Computed values

We ran r2SCAN on CsRb2EuF6 [C2/m] and found that its site moments (Eu) is 5.87 μB.